[HSE06] W_S defect in freestanding single-layer 2H-WS2 at +4% biaxial strain (remark: not checked against measurements): ΔEf(D⁰) with bcc W and α-S reservoirs = 6.68 eV, neutral defect formation energy (W-rich) = 5.39 eV, neutral defect formation energy (S-rich) = 9.27 eV
[rev-vdW-DF2] Co on Se's site in free-standing monolayer 2H-WSe2 (remark: a lower bound, as the guest's own compounds aren't counted; not checked against measurements): neutral defect formation energy under W-rich conditions, with μ_Co referenced to hcp Co = 3.06 eV, neutral defect formation energy under Se-rich conditions, with μ_Co referenced to hcp Co = 3.80 eV
[HSE06] tungsten ad-atom on a single freestanding sheet of 2H-phase MoS2 (remark: the same atoms are lower as another defect; not checked against measurements): E_form (neutral, bcc W reference) = 6.03 eV
[r2SCAN+rVV10] sulfur adatom on free-standing single-layer 1T-HfS2 (remark: not checked against measurements): E_form of the neutral defect relative to bulk α-S = 0.97 eV, neutral defect formation energy (Hf-rich) = 3.57 eV, neutral defect formation energy (S-rich) = 0.97 eV
[HSE06] Ge_Sn point defect in unsupported puckered 2D SnS (remark: not checked against measurements): formation energy when neutral (from diamond-structure Ge and α-Sn) = 0.41 eV
[rev-vdW-DF2] freestanding monolayer h-BN with In substituted at the B site (remark: depends on the cell's size; not checked against measurements): neutral-defect formation energy with μ_In from solid In and μ_B from α-B = 6.63 eV
[r2SCAN+rVV10] O on Se's site in free-standing monolayer 2H-MoSe2 (remark: not checked against measurements): uncharged-defect formation energy (μ from O2 gas and solid Se) = -1.55 eV
[r2SCAN+rVV10] Mn_Hf in free-standing monolayer 1T-HfSe2 (remark: not checked against measurements): formation energy when neutral (from α-Mn and hcp Hf) = 2.92 eV
[HSE06] vacancy of In beside a vacancy of Se in free-standing monolayer InSe (remark: not checked against measurements): E_form of the neutral defect relative to elemental solid In and solid Se = 4.13 eV, neutral defect formation energy (In-rich) = 2.84 eV, neutral defect formation energy (Se-rich) = 2.84 eV
[r2SCAN+rVV10] aluminum adatom on free-standing single-layer 1T-ZrS2 (remark: depends on the cell's size; not checked against measurements): ΔHf(q = 0) vs fcc Al = 1.03 eV
[r2SCAN+rVV10] H on Se's site in free-standing monolayer GaSe (remark: a lower bound, as the guest's own compounds aren't counted; not checked against measurements): formation energy at q = 0 under gallium-rich conditions with H2 gas as the hydrogen source = 1.93 eV, formation energy at q = 0 under selenium-rich conditions with H2 gas as the hydrogen source = 3.19 eV
[rev-vdW-DF2] yttrium adatom on free-standing single-layer 1T-SnS2 (remark: depends on the cell's size; not checked against measurements): neutral formation energy referenced to hcp Y = -2.05 eV
[rev-vdW-DF2] substitutional defect Ta_W in an unsupported 2H-WTe2 sheet one monolayer thick (remark: not checked against measurements): zero-charge formation energy from bcc Ta and bcc W metals = -0.69 eV
[r2SCAN+rVV10] Sb on Ga's site in free-standing monolayer GaTe (remark: a lower bound, as the guest's own compounds aren't counted; not checked against measurements): zero-charge defect formation energy, gallium-rich growth conditions, solid Sb as reference phase = 1.99 eV, zero-charge defect formation energy, tellurium-rich growth conditions, solid Sb as reference phase = 1.27 eV
[HSE06] free-standing single layer of 2H-MoTe2 with one Mo atom removed (remark: not checked against measurements): E_form (neutral, bcc Mo reference) = 4.17 eV, neutral defect formation energy (Mo-rich) = 4.17 eV, neutral defect formation energy (Te-rich) = 3.17 eV
[rev-vdW-DF2] La_Pt in free-standing monolayer 1T-PtSe2 (remark: not checked against measurements): formation energy when neutral (from double-hcp La and fcc Pt) = -2.65 eV